Simulation summary

Within GGA-PBEsol, a sheet of PtS2 is found to have an ionization energy of 6.3 eV. Within GGA-PBE, CrNbS4 in P-6m2 (biaxial ε∥ = -2.4%, (0001) plane) (remark: doubtful) is found to have a density of states within about 0.2 eV of the Fermi level of 0.424 states/eV per atom. Within PET-OMAD-S (machine-learned potential), Ge2Si in P-3m1 is found to have a lowest optical phonon at the zone centre (negative if imaginary) of 59.25 cm⁻¹. Within GGA-PBE, CsCrP2Se7 in C2 (+1% [100] uniaxial strain) is found to have a lattice constant a of 9.321 Å, a lattice constant b of 10.27 Å, a lattice constant c of 7.422 Å, a density of 3.779 g/cm³, a mean distance to the nearest neighbour of 2.397 Å and a shortest distance from P to its first shell of neighbours of 2.210 Å.